RbAgO2 (space group C2/c), (100) surface, 6.5 Å film; vdW-DF-C09; electron affinity χ 1.52 eV
Al6Te5Se, sheet; DFT (PBEsol) (remark: doubtful); electron affinity χ 3.33 eV
monoclinic GeO2 (space group P21/c), (001) surface, 9.6 Å film; DFT (r2SCAN); electron affinity χ 5.17 eV
(10-10) MgSrSe2 surface (space group R-3m), thickness t = 9.5 Å; hybrid DFT (HSE06) (remark: doubtful: the cells may differ in a second way, such as a distortion that only some of them made, so their differences needn't come from the stated change); electron affinity χ 3.17 eV